Calculated properties

ordered Hf0.5Zr0.5O2 (space group No. 4), P_O center, ordered alloy, lattice site 2a, coordination shell Zr ×2, Hf ×1, O ×1 at avg. 2.21 Å by r²SCAN with HSE06 band edges (remark: this method missed its lab check on levels) => zero phonon line (hole capture at charge -1) 3.12 eV, relaxation energy (hole capture at charge -1) 0.88 eV, mean phonon energy (hole capture at charge -1) 58 meV, lower bound on the Huang Rhys factor (hole capture at charge -1) 15.2, classical barrier to nonradiative capture (hole capture at charge -1) 1.41 eV, emission width at 300 K (hole capture at charge -1) 0.59 eV
ordered In0.125Al0.875N (space group No. 8), Er_Al center, ordered alloy, Wyckoff position 2a, coordinated by 4 N at an average distance of 1.91 Å by DD-RSH-CAM => zero phonon line (electron capture at charge +1) 4.73 eV, relaxation energy (electron capture at charge +1) 0.66 eV, mean phonon energy (electron capture at charge +1) 66 meV, lower bound on the Huang Rhys factor (electron capture at charge +1) 10.1, classical barrier to nonradiative capture (electron capture at charge +1) 6.26 eV, emission peak if radiative (electron capture at charge +1) 4.07 eV
cubic Y2O3 (space group Ia-3), C on Y's site, on the 24d site with 6 O neighbours at a mean 2.28 Å by r²SCAN with HSE06 band edges (remark: a charge may not be stable; this method missed its lab check on levels) => zero phonon line (hole capture at charge -2) 5.03 eV, relaxation energy (hole capture at charge -2) 1.35 eV, mean phonon energy (hole capture at charge -2) 91 meV, lower bound on the Huang Rhys factor (hole capture at charge -2) 14.8, classical barrier to nonradiative capture (hole capture at charge -2) 2.50 eV, emission width at 300 K (hole capture at charge -2) 0.85 eV
In4AsP3 (space group P-43m), interstitial Ti, an ordered alloy by HSE (remark: a lower state may be missing; this method missed its lab check on levels) => zero phonon line (electron capture at charge +3) 0.72 eV, relaxation energy (electron capture at charge +3) 0.15 eV, mean phonon energy (electron capture at charge +3) 31 meV, lower bound on the Huang Rhys factor (electron capture at charge +3) 4.8, classical barrier to nonradiative capture (electron capture at charge +3) 0.54 eV, emission peak if radiative (electron capture at charge +3) 0.57 eV
4H-SiC (space group No. 186), Pd_Si center, at the 2b Wyckoff position with 4 C nearest neighbours, average distance 1.89 Å by HSE => zero phonon line (electron capture at charge 0) 1.66 eV, relaxation energy (electron capture at charge 0) 0.29 eV, mean phonon energy (electron capture at charge 0) 84 meV, lower bound on the Huang Rhys factor (electron capture at charge 0) 3.4, classical barrier to nonradiative capture (electron capture at charge 0) 1.63 eV, emission peak if radiative (electron capture at charge 0) 1.37 eV
GeSi3 (space group P-4m2), H on Ge's site, an ordered alloy by DD-RSH-CAM (remark: may be too deep; this method missed its lab check on levels) => zero phonon line (hole capture at charge -1) 0.56 eV, relaxation energy (hole capture at charge -1) 0.24 eV, mean phonon energy (hole capture at charge -1) 26 meV, lower bound on the Huang Rhys factor (hole capture at charge -1) 8.9, classical barrier to nonradiative capture (hole capture at charge -1) 0.11 eV, emission peak if radiative (hole capture at charge -1) 0.32 eV
bixbyite In2O3 (space group No. 206), F_i center by r²SCAN with HSE06 band edges + a polaron self-interaction correction (remark: a lower state may be missing) => zero phonon line (electron capture at charge 0) 1.49 eV, relaxation energy (electron capture at charge 0) 1.32 eV, mean phonon energy (electron capture at charge 0) 40 meV, lower bound on the Huang Rhys factor (electron capture at charge 0) 32.7, classical barrier to nonradiative capture (electron capture at charge 0) 0.01 eV
zinc selenide ZnSe, Ta_i center by HSE (remark: a lower state may be missing; this method missed its lab check on levels) => zero phonon line (electron capture at charge +3) 2.02 eV, relaxation energy (electron capture at charge +3) 0.22 eV, mean phonon energy (electron capture at charge +3) 24 meV, lower bound on the Huang Rhys factor (electron capture at charge +3) 9.3, classical barrier to nonradiative capture (electron capture at charge +3) 3.65 eV, emission peak if radiative (electron capture at charge +3) 1.80 eV
tungstenite (WS2) (space group No. 194), Cl_S center by DD-RSH-CAM (remark: this method missed its lab check on levels) => zero phonon line (hole capture at charge 0) 1.08 eV, relaxation energy (hole capture at charge 0) 0.41 eV, mean phonon energy (hole capture at charge 0) 23 meV, lower bound on the Huang Rhys factor (hole capture at charge 0) 17.6, classical barrier to nonradiative capture (hole capture at charge 0) 0.27 eV, emission peak if radiative (hole capture at charge 0) 0.67 eV
alpha-quartz SiO2, Mg_i center by r²SCAN with HSE06 band edges (remark: a lower state may be missing) => zero phonon line (hole capture at charge 0) 5.16 eV, relaxation energy (hole capture at charge 0) 2.76 eV, mean phonon energy (hole capture at charge 0) 61 meV, classical barrier to nonradiative capture (hole capture at charge 0) 0.52 eV, emission width at 300 K (hole capture at charge 0) 1.06 eV
rutile TiO2, C_i center by HSE (remark: a lower state may be missing; this method missed its lab check on levels) => zero phonon line (hole capture at charge +3) 3.02 eV, relaxation energy (hole capture at charge +3) 1.07 eV, mean phonon energy (hole capture at charge +3) 85 meV, lower bound on the Huang Rhys factor (hole capture at charge +3) 12.6, classical barrier to nonradiative capture (hole capture at charge +3) 0.89 eV, emission peak if radiative (hole capture at charge +3) 1.95 eV
yttrium aluminum nitride YAl3N4 (space group No. 8), Ga_Y center, alloy with ordered site occupancies by DD-RSH-CAM => zero phonon line (electron capture at charge +1) 3.52 eV, relaxation energy (electron capture at charge +1) 0.91 eV, mean phonon energy (electron capture at charge +1) 67 meV, lower bound on the Huang Rhys factor (electron capture at charge +1) 13.7, classical barrier to nonradiative capture (electron capture at charge +1) 1.87 eV, emission peak if radiative (electron capture at charge +1) 2.61 eV
Si2ON2 (space group No. 36), C_N center by HSE (remark: not checked against measurements) => zero phonon line (electron capture at charge 0) 3.92 eV, relaxation energy (electron capture at charge 0) 1.03 eV, mean phonon energy (electron capture at charge 0) 99 meV, lower bound on the Huang Rhys factor (electron capture at charge 0) 10.4, classical barrier to nonradiative capture (electron capture at charge 0) 2.02 eV, emission peak if radiative (electron capture at charge 0) 2.89 eV
hexagonal BN, C_B center by DD-RSH-CAM (remark: this method missed its lab check on levels) => zero phonon line (hole capture at charge 0) 4.25 eV, relaxation energy (hole capture at charge 0) 0.48 eV, mean phonon energy (hole capture at charge 0) 168 meV, lower bound on the Huang Rhys factor (hole capture at charge 0) 2.9, classical barrier to nonradiative capture (hole capture at charge 0) 7.32 eV, emission peak if radiative (hole capture at charge 0) 3.77 eV
lead zirconium titanium oxide Pb2ZrTiO6 (space group No. 160), Zn_i center by HSE (remark: a lower state may be missing; this method missed its lab check on levels) => zero phonon line (hole capture at charge +1) 3.15 eV, relaxation energy (hole capture at charge +1) 0.88 eV, mean phonon energy (hole capture at charge +1) 76 meV, classical barrier to nonradiative capture (hole capture at charge +1) 1.46 eV, emission peak if radiative (hole capture at charge +1) 2.27 eV, emission width at 300 K (hole capture at charge +1) 0.64 eV
monoclinic ZrO2 (space group P21/c), Ce on Zr's site by DD-RSH-CAM (remark: not checked against measurements) => zero phonon line (hole capture at charge -1) 4.33 eV, relaxation energy (hole capture at charge -1) 1.21 eV, mean phonon energy (hole capture at charge -1) 78 meV, lower bound on the Huang Rhys factor (hole capture at charge -1) 15.5, classical barrier to nonradiative capture (hole capture at charge -1) 2.02 eV, emission peak if radiative (hole capture at charge -1) 3.12 eV
MgAl2O4 spinel (space group No. 227), Li_Mg center by r²SCAN with HSE06 band edges + a polaron self-interaction correction (remark: this method missed its lab check on levels) => zero phonon line (electron capture at charge 0) 5.32 eV, relaxation energy (electron capture at charge 0) 1.48 eV, mean phonon energy (electron capture at charge 0) 77 meV, lower bound on the Huang Rhys factor (electron capture at charge 0) 19.3, classical barrier to nonradiative capture (electron capture at charge 0) 2.48 eV, emission width at 300 K (electron capture at charge 0) 0.84 eV
tetragonal rutile SnO2, Gd_Sn center by HSE (remark: a lower state may be missing; not checked against measurements) => zero phonon line (electron capture at charge 0) 2.34 eV, relaxation energy (electron capture at charge 0) 1.23 eV, mean phonon energy (electron capture at charge 0) 47 meV, lower bound on the Huang Rhys factor (electron capture at charge 0) 26.4, classical barrier to nonradiative capture (electron capture at charge 0) 0.25 eV, emission peak if radiative (electron capture at charge 0) 1.11 eV
tetragonal perovskite BaTiO3, Ru_Ti center by HSE (remark: the perfect host is probably unstable at 0 K) => zero phonon line (hole capture at charge 0) 1.83 eV, relaxation energy (hole capture at charge 0) 0.95 eV, mean phonon energy (hole capture at charge 0) 72 meV, lower bound on the Huang Rhys factor (hole capture at charge 0) 13.1, classical barrier to nonradiative capture (hole capture at charge 0) 0.20 eV, emission peak if radiative (hole capture at charge 0) 0.88 eV
GeAsSe (space group No. 52), P_Se center by HSE (remark: not checked against measurements) => zero phonon line (electron capture at charge 0) 1.17 eV, relaxation energy (electron capture at charge 0) 0.20 eV, mean phonon energy (electron capture at charge 0) 26 meV, lower bound on the Huang Rhys factor (electron capture at charge 0) 7.6, classical barrier to nonradiative capture (electron capture at charge 0) 1.19 eV, emission peak if radiative (electron capture at charge 0) 0.97 eV
YAG (Y3Al5O12) (space group Ia-3d), W on Al's site, on the 16a site with 6 O neighbours at a mean 1.92 Å by DD-RSH-CAM => zero phonon line (hole capture at charge +1) 4.36 eV, relaxation energy (hole capture at charge +1) 1.17 eV, mean phonon energy (hole capture at charge +1) 87 meV, lower bound on the Huang Rhys factor (hole capture at charge +1) 13.4, classical barrier to nonradiative capture (hole capture at charge +1) 2.18 eV, emission peak if radiative (hole capture at charge +1) 3.19 eV
alpha-quartz GeO2 (space group No. 152), In_Ge center by DD-RSH-CAM (remark: this method missed its lab check on levels) => zero phonon line (electron capture at charge 0) 4.94 eV, relaxation energy (electron capture at charge 0) 1.76 eV, mean phonon energy (electron capture at charge 0) 56 meV, lower bound on the Huang Rhys factor (electron capture at charge 0) 31.4, classical barrier to nonradiative capture (electron capture at charge 0) 1.43 eV, emission peak if radiative (electron capture at charge 0) 3.18 eV
Al7BN8 (space group No. 8), Zr_B center, alloy with ordered site occupancies by HSE (remark: this method missed its lab check on levels) => zero phonon line (hole capture at charge 0) 4.08 eV, relaxation energy (hole capture at charge 0) 0.78 eV, mean phonon energy (hole capture at charge 0) 81 meV, lower bound on the Huang Rhys factor (hole capture at charge 0) 9.7, classical barrier to nonradiative capture (hole capture at charge 0) 3.48 eV, emission peak if radiative (hole capture at charge 0) 3.30 eV
α-Ga2O3, Ti_i center by HSE (remark: a lower state may be missing; the guest may have taken a host atom's site; a charge may not be stable; this method missed its lab check on levels) => zero phonon line (hole capture at charge +3) 3.48 eV, relaxation energy (hole capture at charge +3) 1.90 eV, emission peak if radiative (hole capture at charge +3) 1.59 eV, emission width at 300 K (hole capture at charge +3) 0.85 eV